Computed values

Compound	Symmetry	Functional	Density of states within about 0.4 eV of the Fermi energy [states/eV per atom]
ScCu2Si2	Fmmm	LAK	0.223